- PbCrF6 (space group R-3m): DFT (PBEsol) density of states within about 0.2 eV of the Fermi level 0.787 states/eV per atom, spin polarisation near the Fermi level 100 %, largest spin moment on one atom 1.611 μB